We ran MACE-MPA-0 (machine-learned potential) on Y3NiZn2Al3 (space group P-62m) (+1% uniaxial strain along [0001]) and found that its E(ε) − E(0) is 0.474 meV atom⁻¹ and its uniaxial stress (+ tensile, − compressive) is 0.775 GPa.

We ran Stillinger-Weber (force field) on ordered Cd₀.₅Hg₀.₂₅Zn₀.₂₅Te (space group #8) (+3% shear deformation between [001] and [010]) and found that its E(ε) − E(0) is 1.768 meV atom⁻¹ and its shear stress is 0.575 GPa.

When GaNiZr₄N₂ (space group #187) (+1.5% (0001) biaxial strain) is calculated with MACE-MPA-0 (machine-learned potential), the E(ε) − E(0) is 5.151 meV atom⁻¹ and the ⟨σ∥⟩ (tension positive) is 3.543 GPa.

When UBa₂P₂O₁₀ (space group #12) (+0.75% (100) biaxial strain) is calculated with DFT-PBEsol, the E(ε) − E(0) is 0.446 meV atom⁻¹ and the ⟨σ∥⟩ (tension positive) is 0.604 GPa.

When NbZr₄CN₄ (space group #160) (+2.4% (0001) biaxial strain) is calculated with DFT-PBEsol, the E(ε) − E(0) is 20.34 meV atom⁻¹ and the ⟨σ∥⟩ (tension positive) is 11.28 GPa.

When VTi₃O₈ (space group #71) (-1.5% (100) biaxial strain) is calculated with SevenNet-0 (machine-learned potential), the E(ε) − E(0) is 4.033 meV atom⁻¹ and the ⟨σ∥⟩ (tension positive) is -4.336 GPa.

When ordered Sn₀.₂Ge₀.₈Se (space group #12) (uniaxial strain ∥ [100]: -0.5%) is calculated with MACE-MPA-0 (machine-learned potential), the E(ε) − E(0) is 0.082 meV atom⁻¹ and the uniaxial stress (+ tensile, − compressive) is -0.217 GPa.

When ZrAl3-type Pd3In (space group I4/mmm) (-1% biaxial strain in the (001) plane) is calculated with DFT-r2SCAN, the E(ε) − E(0) is 1.258 meV atom⁻¹ and the ⟨σ∥⟩ (tension positive) is -1.230 GPa.

We ran GFN1-xTB (tight binding) on Ti₄CN₃ (space group #65) (uniaxial strain ∥ [010]: +0.8%) and found that its E(ε) − E(0) is 0.547 meV atom⁻¹ and its uniaxial stress (+ tensile, − compressive) is 2.089 GPa.

We ran r2SCAN+D3(BJ) on ZnLaGeI (space group #166) (+1.2% (0001) biaxial strain) and found that its E(ε) − E(0) is 2.504 meV atom⁻¹ and its ⟨σ∥⟩ (tension positive) is 1.171 GPa.

We ran DFT-PBEsol on ordered Sn₀.₃₇₅Ge₀.₃₁₂₅Si₀.₃₁₂₅ (space group #156) (+1% (0001) biaxial strain) and found that its E(ε) − E(0) is 2.106 meV atom⁻¹ and its ⟨σ∥⟩ (tension positive) is 1.394 GPa.

We ran PET-MAD-S 1.6 (machine-learned potential) on ordered Ba₃Mo₀.₅W₀.₅O₆ (space group #148) (-1% (101̄0) biaxial strain) and found that its E(ε) − E(0) is 1.466 meV atom⁻¹ and its ⟨σ∥⟩ (tension positive) is -1.273 GPa.

We ran DFT-PBEsol on CuAuBr₆ (space group #148) (-1% (0001) biaxial strain) and found that its E(ε) − E(0) is 0.318 meV atom⁻¹ and its ⟨σ∥⟩ (tension positive) is -0.169 GPa.

We ran ADP (force field) on TaCu2 (space group Fd-3m) (-0.8% biaxial strain in the (110) plane) and found that its E(ε) − E(0) is 0.719 meV atom⁻¹ and its ⟨σ∥⟩ (tension positive) is -1.089 GPa.

We ran PET-MAD-S 1.6+D3(BJ) (machine-learned potential) on C₁₇H₁₅NO₄ (space group #1) (+1% (001) biaxial strain) and found that its E(ε) − E(0) is 0.042 meV atom⁻¹ and its ⟨σ∥⟩ (tension positive) is 0.097 GPa.

When Si5C (space group P2/m) (-1.5% biaxial strain in the (001) plane) is calculated with Tersoff (force field), the E(ε) − E(0) is 6.527 meV atom⁻¹ and the ⟨σ∥⟩ (tension positive) is -4.378 GPa.

When W3Co2Al3 (space group P-62m) (-1.2% biaxial strain in the (11-20) plane) is calculated with EAM (force field) (remark: doubtful: the cells may differ in a second way, such as a distortion that only some of them made, so their differences needn't come from the stated change), the E(ε) − E(0) is -47.42 meV atom⁻¹ and the ⟨σ∥⟩ (tension positive) is 4.808 GPa.

When PdCoSrO₆ (space group #162) (uniaxial strain ∥ [0001]: +2%) is calculated with DFT-PBEsol (remark: doubtful), the E(ε) − E(0) is 1.138 meV atom⁻¹ and the uniaxial stress (+ tensile, − compressive) is 1.653 GPa.

We ran DFT-PBEsol on SnGeSeTe (space group R3m) (-2% biaxial strain in the (10-10) plane) and found that its E(ε) − E(0) is 5.522 meV atom⁻¹ and its ⟨σ∥⟩ (tension positive) is -1.679 GPa.

We ran DFT-r2SCAN on PbMg₂Cl₆ (space group #162) (+3% biaxial strain in (0001), no Poisson relaxation) and found that its E(ε) − E(0) is 11.98 meV atom⁻¹ and its ⟨σ∥⟩ (tension positive) is 2.592 GPa.

When delafossite CuScO₂ (space group #166) (+4.5% (112̄0) biaxial strain) is calculated with PET-MAD-S 1.6 (machine-learned potential), the E(ε) − E(0) is 50.10 meV atom⁻¹ and the ⟨σ∥⟩ (tension positive) is 13.09 GPa.

We ran SevenNet-0 (machine-learned potential) on NaVS2 (space group R3m) (+2% uniaxial strain along [11-20]) (remark: not the ground state) and found that its E(ε) − E(0) is 1.116 meV atom⁻¹ and its uniaxial stress (+ tensile, − compressive) is 0.994 GPa.

When Y₄N₂STe₂ (space group #12) (uniaxial strain ∥ [001]: +0.8%) is calculated with DFT-r2SCAN, the E(ε) − E(0) is 0.206 meV atom⁻¹ and the uniaxial stress (+ tensile, − compressive) is 0.398 GPa.

We ran PET-OMat-S (machine-learned potential) on tetragonal U₃Si (+0.8% (100) biaxial strain) and found that its E(ε) − E(0) is 2.160 meV atom⁻¹ and its ⟨σ∥⟩ (tension positive) is 2.195 GPa.